Calculated properties

According to HSE06-D3(BJ)//r2SCAN+rVV10, tricarbonyl(trimethylenemethane)ruthenium adsorbed on a full inhibitor layer of butanethiol (bound by BuSH + F* → C4H9S* + HF; 4.2 per nm²), less one molecule per cell, on amorphous HfO₂ slab terminated by 6.7 F per nm² (1.19 nm² cell) (remark: not checked against measurements; one patch of a glass that a learned potential made; the slab has a lower form) has an energy of molecular adsorption, with negative values meaning bound of -0.77 eV.